[PET-OMat-S (machine-learned potential)] Mg3Rh2Cu (space group Cmmm): cell volume per atom = 15 A^3/atom
[r2SCAN] Ti2AlN MAX phase, +1% (0001) biaxial strain: lattice parameter along the a axis = 3.007 Å, lattice constant c = 13.53 Å, mass per unit volume = 4.285 g/cm³, mean distance to the closest neighbouring atom = 2.270 Å, minimum first-shell coordination distance d_min of Al = 2.824 Å, largest Al–ligand distance in the first coordination shell = 3.007 Å [measured: unstrained Ti2AlN (P63/mmc): a = 2.99, c = 13.61 Å, density 4.31 g/cm³ (ceramic)]
[PET-OMAD-S (machine-learned potential)] monoclinic Al4N3P (space group Pm, #6), (001) plane strained biaxially by +3%, remaining dimensions unchanged: lowest q = 0 optical phonon frequency ν_opt (minus sign if imaginary) = 165.8 cm⁻¹
[PET-OMAD-S (machine-learned potential)] tetragonal AgCd2GaTe4 (space group I-42m, #121), (001) plane strained biaxially by +1%, remaining dimensions unchanged (remark: without LO-TO splitting): highest optical phonon frequency at Γ = 189 cm⁻¹
[HSE06] rhombohedral CsAsS2 (space group R-3m, #166): calculated min. direct gap = 2.241 eV
[r2SCAN] MgRuIrSn (space group F-43m): EPC constant λ = 0.110, electronic mean free path at T = 300 K = 35.44 nm
[r2SCAN+D4] BaAl2O4 (space group Ama2): direction-averaged optical dielectric constant = 2.876, polarization-averaged long-wavelength refractive index = 1.696 [measured: BaAl2O4 (P63): refractive index 1.683 (at 589 nm)]
[MACE-MPA-0 (machine-learned potential)] trigonal ordered Hf0.5Zr1.5PtN (space group P3m1, #156): second-order elastic constant C44 = 61.27 GPa, Poisson's ratio (Voigt–Reuss–Hill average) = 0.349, aggregate compressional wave velocity V_P = 4.472 km s⁻¹, polycrystalline shear wave velocity = 2.154 km s⁻¹, θ_D from the mean sound velocity = 287.4 K
[rMGGAC] orthorhombic Na2AgCl3 (space group Immm, #71): calculated electronic band gap = 3.4 eV
[PBEsol] cubic Hf3Sn (space group Pm-3n, #223), with the lattice vectors of Nb3Sn: lowest q = 0 optical phonon frequency ν_opt (minus sign if imaginary) = 94.29 cm⁻¹
[HSE06] HfNiP (space group P-6m2), +1.2% biaxial strain in the (0001) plane: calculated electronic band gap = 0.0 eV
[r2SCAN] rhombohedral In2Ga3P3Bi2 (space group R3m, #160): cell volume per atom = 27 A^3/atom